{"formula": "ZrGeO4", "sg": "P-4m2", "case": "under an applied pressure of 6 GPa", "xc": "PBEsol", "CBM effective mass [m_e]": 0.27}
{"formula": "HfSi5C6", "sg": "P3m1", "xc": "PBEsol", "CBM effective mass [m_e]": 0.93}
{"formula": "BiRbK2Cl6", "sg": "Fm-3m", "case": "under an applied pressure of 3 GPa", "xc": "PBEsol", "CBM effective mass [m_e]": 0.56}
{"formula": "GaNaF4", "sg": "I-4m2", "xc": "revPBE", "CBM effective mass [m_e]": 0.67}
{"formula": "TiSn2Ba3O9", "sg": "P4/mmm", "case": "(100) in-plane biaxial strain of -1.6%", "xc": "PBEsol", "CBM effective mass [m_e]": 0.27}
{"formula": "W2S3Se", "case": "atomically thin sheet", "xc": "PW91", "CBM effective mass [m_e]": 0.34}
{"formula": "SiO2", "sg": "Fd-3m", "case": "+2.4% axial strain in the [001] direction", "xc": "PBE+D3(BJ)", "CBM effective mass [m_e]": 1.05, "lab value": "SiO2 (amorphous): electron mass = 0.5 m_e (film, tunnelling effective mass, thermally grown thin oxide, Fowler-Nordheim tunnelling)"}
{"formula": "glaserite-type NaK3Se2O8", "case": "-1.5% axial strain in the [1-100] direction", "xc": "LDA", "CBM effective mass [m_e]": 0.54}